First-principles data

[DFT-PBE] orthorhombic CrVO2S2 (Cmmm, #65): formation energy = -1.30 eV per atom
[SCAN] tetragonal CsSc2P2 (I4/mmm, #139) (remark: doubtful: it includes the strain energy of another functional's geometry): formation energy = -1.13 eV per atom
[rSCAN] trigonal WZrSe4 (P3m1, #156) (remark: doubtful: it includes the strain energy of another functional's geometry): formation energy = -0.85 eV per atom
[PBE+D3(BJ)] rhombohedral NbMoS4 (R3m, #160): formation energy = -1.08 eV per atom
[r²SCAN+rVV10] orthorhombic WSnS4 (Pmn21, #31) (remark: doubtful: it includes the strain energy of another functional's geometry): formation energy = -0.54 eV per atom
[WC] PtPd2Co3Si3 (Amm2) (remark: doubtful: it includes the strain energy of another functional's geometry): formation energy = -0.54 eV per atom
[MACE-MPA-0 (machine-learned potential)] tetragonal KI3 (I4/mmm, #139): formation energy = -0.80 eV per atom; vs experiment: KI3 (phase not stated): formation enthalpy = -320.5 kJ/mol (298 K)
[DFT (LDA)] tetragonal Mn2OSe (I-4m2, #119) (remark: not the ground state): formation energy = -0.60 eV per atom
[DFT (LDA)] rhombohedral PtNiTe2 (R3m, #160): formation energy = -0.25 eV per atom
[rSCAN] MgSnO3 (C2/m) (remark: doubtful: it includes the strain energy of another functional's geometry): formation energy = -2.30 eV per atom
[DFT-PBEsol] rhombohedral Na2Li2TeSe (R3m, #160): formation energy = -0.99 eV per atom
[PBE+D3(BJ)] tetragonal WS3 (P4/nmm, #129): formation energy = -0.11 eV per atom
[PET-MAD-S 1.6 (machine-learned potential)] tetragonal RbMg2AsS (I-4m2, #119): formation energy = -0.99 eV per atom
[revTPSS] monoclinic Sc2AsN (Cm, #8) (remark: doubtful: it includes the strain energy of another functional's geometry): formation energy = -1.34 eV per atom
[DFT (LDA)] tetragonal Pt4AgLiIn2 (P4/mmm, #123): formation energy = -0.47 eV per atom
[DFT-PBE] InGa3AlN5 (Imm2): formation energy = -0.50 eV per atom
[DFT-PBE] tetragonal LiMn2InTe4 (I-42m, #121): formation energy = -0.38 eV per atom
[DFT (LDA)] hexagonal Cd3BiSbAs2 (P-6m2, #187): formation energy = 0.27 eV per atom
[DFT-PBE] rhombohedral ordered Zr0.2Ti0.8N (R-3m, #166): formation energy = -1.71 eV per atom
[MACE-MPA-0 (machine-learned potential)] hexagonal TaReS2Se2 (P-6m2, #187) (remark: doubtful: it includes the strain energy of another functional's geometry): formation energy = -0.51 eV per atom
[MACE-MPA-0+D3(BJ) (machine-learned potential)] orthorhombic Cd3ZnS2Se2 (Cmm2, #35): formation energy = -0.66 eV per atom
[DFT (r2SCAN)] tetragonal ordered CuCl0.8Br0.2 (I4/mmm, #139): formation energy = -0.38 eV per atom
[DFT-PBE] orthorhombic Ba2Zr2Se3Te3 (Amm2, #38): formation energy = -1.45 eV per atom
[PET-OMat-S (machine-learned potential)] monoclinic ordered VGe0.25Sn0.75 (P2/m, #10): formation energy = 0.26 eV per atom
[r²SCAN+rVV10] trigonal Ge2PtS4Se2 (P-3m1, #164) (remark: doubtful: it includes the strain energy of another functional's geometry): formation energy = -0.32 eV per atom
[PET-OMat-S (machine-learned potential)] rhombohedral Ru2RhNiAl4 (R-3m, #166): formation energy = -0.80 eV per atom
[DFT-PBEsol] monoclinic RuCo (Pm, #6): formation energy = 0.17 eV per atom
[PET-OMAD-S (machine-learned potential)] CuAu-type CuInSe2: formation energy = -0.40 eV per atom; vs experiment: CuInSe2 (I-42d): formation enthalpy = -200 kJ/mol
[PET-MAD-S 1.6 (machine-learned potential)] fluorite-type Al2Cu (Fm-3m, #225): formation energy = -0.20 eV per atom; vs experiment: Al2Cu (θ, I4/mcm): formation enthalpy = -40.2 kJ/mol, or -0.139 eV/atom
[PET-OMAD-S (machine-learned potential)] orthorhombic KAlSTe (Pmm2, #25): formation energy = -0.85 eV per atom
[DFT-PBE] orthorhombic Ce4AuZnCu2 (Pmmm, #47): formation energy = -0.21 eV per atom
[PET-OMat-S (machine-learned potential)] TiVC2 (P4/mmm): formation energy = -0.68 eV per atom